Simulation summary

With PBEsol, we obtain for neutral $\mathrm{Pt_{In}}$ (site 2 of 2) in Ti$_{12}$PtIn$_{3}$ in P4/mmm (32-atom supercell, elemental reference states) a ΔE$_{f}$ of -1.25 eV. Calculations on Zr$_{2}$AuAg(110) surface in P4/mmm (film 4.3 angstroms in thickness) with r2SCAN yield a calculated VBM–CBM gap of 0.00 eV.